* intermetallic La2MgPd (P4/mmm): r2SCAN meta-GGA N_5d(EF) of La in states/(eV·La atom) 1.10, N_4f(EF) of La in states/(eV·La atom) 0.11, N_4d(EF) of Pd in states/(eV·Pd atom) 0.19
* strontium magnesium platinum arsenide Sr2MgPt4As3 (P-4m2): r2SCAN meta-GGA N_4d(EF) of Sr in states/(eV·Sr atom) 0.35, N_5d(EF) of Pt in states/(eV·Pt atom) 0.43, N_4s(EF) of As in states/(eV·As atom) 0.066, N_4p(EF) of As in states/(eV·As atom) 0.46